Ru(CH3CH) adsorbed on Ru(10-15) by optB88-vdW//rev-vdW-DF2 (remark: the same calculation in rev-vdW-DF2 missed its lab check) -> formation energy relative to Ru(s), CH4(g) and H2(g) 1.23 eV
CH3CH2CH2C adsorbed on Si-terminated C54-TiSi2(111) by rev-vdW-DF2 (remark: this method missed its lab check) -> energy of formation from CH4(g) and H2(g) 2.94 eV
Zr(CH3)2 adsorbed on Si-terminated ZrSi2(021) (axes c < a < b) by r2SCAN+rVV10//rev-vdW-DF2 (remark: the same calculation in rev-vdW-DF2 missed its lab check) -> formation energy relative to Zr(s), CH4(g) and H2(g) -0.11 eV
interstitial O near the a-Al2O3/a-InGaZnO4 interface, 2.3 Å into the amorphous Al2O3 from interface 1, bonded to 1 Al + 1 In + 1 O at charge +1, bonded to 2 Al + 1 In at charge -2, Fermi level at the VBM of amorphous InGaZnO4, against O2 molecules by DFT (r2SCAN) (remark: one site in one model; not checked against measurements) -> E_form(q = +1) 0.69 eV
CCCC on tetragonal MoSi2(112) with Si termination by RPBE//rev-vdW-DF2 (remark: the same calculation in rev-vdW-DF2 missed its lab check) -> energy of formation from CH4(g) and H2(g) 8.36 eV
O vacancy near the amorphous Hf0.5Zr0.5O2/amorphous SiO2 interface, layer: amorphous SiO2, distance from interface 1: 3.1 Å, bonded atoms: 2 Si, Fermi level: VBM of a-Hf0.5Zr0.5O2, reference: O2 molecules by DFT (r2SCAN) (remark: one site in one model; not checked against measurements) -> E_form(q = 0) 6.18 eV
F interstitial in an amorphous In-Ga mixed oxide (In:Ga = 3:1 by moles of metal), fluoride site in the -1 state, cation–F distances 2.02 Å (Ga), 2.22 Å (In), 2.33 Å (Ga), E_F at the CB edge, vs. ½F2 by hybrid DFT (HSE06) (remark: a learned potential made the glass; not checked against measurements; one site in one model) -> E_form, charge state -1 -2.17 eV
interstitial O2 molecule in 3:1:1 amorphous In-Ga-Zn oxide (ratio In:Ga:Zn), at a site next to a void, relaxing in charge state 0 to triplet O2 with one O–In bond of 2.59 Å and the other O not bonded to any metal, Fermi level at the CBM, relative to O2 gas by DFT (r2SCAN) (remark: a learned potential made the glass; not checked against measurements, and a related check on crystals missed; without dispersion; one site in one model; in a larger cell the conduction band may take its electrons; includes a lasting rearrangement of the glass) -> E_form, charge state -2 0.42 eV
CH2C(C)NCHC adsorbed on Ni(111) by RPBE//rev-vdW-DF2 (remark: the same calculation in rev-vdW-DF2 missed its lab check) -> ΔE_form with CH4, NH3 and H2 gases as the energy reference 9.06 eV
NH2NH on Ir(211) by optB88-vdW//rev-vdW-DF2 (remark: the same calculation in rev-vdW-DF2 missed its lab check) -> energy of formation from NH3(g) and H2(g) 0.10 eV
Cl interstitial defect in amorphous InGaZnO4, site where the -1 charge state is a chloride anion, Cl coordinated to three In atoms at 2.57, 2.71 and 2.99 Å, E_F at the conduction band edge, with respect to 1/2 Cl2 by DFT (r2SCAN) (remark: a learned potential made the glass; not checked against measurements; one site in one model) -> E_form, charge state -1 -1.13 eV
CF2C(O)O adsorbed on Cu(111) by r2SCAN+rVV10//rev-vdW-DF2 (remark: the same calculation in rev-vdW-DF2 missed its lab check) -> reaction energy of formation from gaseous H2O, CH4, HF and H2 4.96 eV
cyclo[CH2CH2CHCHCH] adsorbed on Ni/Si-terminated NiSi(111) by r2SCAN+rVV10//rev-vdW-DF2 (remark: the same calculation in rev-vdW-DF2 missed its lab check) -> energy of formation from CH4(g) and H2(g) 3.44 eV
molecular N2 interstitial defect in amorphous InGaO (In/Ga = 1/5), site: beside a void, form at q = 0: N2 molecule, metal bonds: none on either N, E_C − E_F = 0 eV, reference: N2(g) by hybrid DFT (HSE06) (remark: a learned potential made the glass; not checked against measurements; without dispersion; one site in one model) -> E_form, charge state 0 1.26 eV
O vacancy near the interface of SiO2 on the polar faces of GaN, 0.7 Å into the amorphous SiO2 from interface 1, the Ga face, (0001), of GaN against SiO2, at a site bonded to 2 Ga + 1 Si, Fermi level at the VBM of GaN, against O2 molecules by DFT (r2SCAN) (remark: one site in one model; not checked against measurements) -> E_form(q = +2) 2.42 eV, E_form(q = +1) 3.80 eV, E_form(q = 0) 4.78 eV, E_form(q = -1) 7.43 eV
one added water molecule (whole or as two hydroxyls) in amorphous In-Zn oxide (In:Zn = 1:3), at a site beside a void where it rests at charge 0 as two hydroxyls, with O bonded to Zn at 2.05 Å, Zn at 2.10 Å, In at 2.15 Å, and O bonded to Zn at 2.04 Å, Zn at 2.08 Å, Zn at 2.10 Å, Fermi level at the conduction band minimum, against water vapour by DD-PBE0 (remark: a learned potential made the glass; not checked against measurements, and a related check on crystals missed; without dispersion; one site in one model) -> E_form, charge state 0 -0.62 eV
molecular O2 interstitial defect in amorphous InZnO (In/Zn = 1/5), at a site beside a void where it rests at charge 0 as a triplet O2 molecule, with O bonded to In at 2.62 Å, and O bonded to Zn at 2.44 Å, Fermi level at the conduction band minimum, against O2 gas by HSE06 (relaxed in HSE06) (remark: a learned potential made the glass; not checked against measurements, and a related check on crystals missed; without dispersion; one site in one model) -> E_form, charge state 0 1.06 eV
cyclo-CCH(O)CHCCHCH adsorbed on W(110) by r2SCAN+rVV10//rev-vdW-DF2 (remark: the same calculation in rev-vdW-DF2 missed its lab check) -> ΔE_form with H2O, CH4 and H2 gases as the energy reference 5.52 eV
iPr-amd adsorbed on Al-terminated θ-CuAl2(001), iPr-amd: N,N'-diisopropylacetamidinate by rev-vdW-DF2 (remark: this method missed its lab check) -> ΔE_form with CH4, NH3 and H2 gases as the energy reference 4.77 eV
SiHCH3 adsorbed on Si-terminated TaSi2(10-12) by r2SCAN+rVV10//rev-vdW-DF2 (remark: the same calculation in rev-vdW-DF2 missed its lab check; the surface itself rearranges) -> ΔE_form with CH4, SiH4 and H2 gases as the energy reference -0.80 eV
SiH3 on Mo(111) by r2SCAN+rVV10//rev-vdW-DF2 (remark: the same calculation in rev-vdW-DF2 missed its lab check) -> energy of formation from SiH4(g) and H2(g) -2.98 eV
Mo(N(CH3)2)4(NH2) adsorbed on Mo/N-terminated β-Mo2N(001) by RPBE//rev-vdW-DF2 (remark: the same calculation in rev-vdW-DF2 missed its lab check) -> formation energy relative to Mo(s), CH4(g), NH3(g) and H2(g) 10.03 eV
Sc(N(CH3)2)2 adsorbed on Al/Sc-terminated Al3Sc(111) by RPBE//rev-vdW-DF2 (remark: the same calculation in rev-vdW-DF2 missed its lab check) -> formation energy relative to Sc(s), CH4(g), NH3(g) and H2(g) 3.22 eV
AlH(Me-amd) adsorbed on the Al/Ni-terminated (110) surface of NiAl, Me-amd: N,N'-dimethylacetamidinate by RPBE//rev-vdW-DF2 (remark: the same calculation in rev-vdW-DF2 missed its lab check) -> formation energy relative to Al(s), CH4(g), NH3(g) and H2(g) 3.69 eV